amorphous Al2O3 between TiN(001) electrodes, O on N's site (4.2 Å into the electrode from the electrode's outer plane; nearest its centre are O at 0.0 Å, Ti at 2.2 Å and Ti at 2.2 Å) in a stack
functional: PBEsol on r2SCAN geometries
remark: atoms' shifts narrowly missed their lab check; one small model of the interface; the stack has a lower, rebuilt form
mean initial-state Ti 2p core-level shift (CLS) in binding energy due to the defect for 6 atoms at 2.2 Å from its centre: 0.02 eV
mean initial-state N 1s core-level shift (CLS) in binding energy due to the defect for 10 atoms at 3.0 Å from its centre: 0.05 eV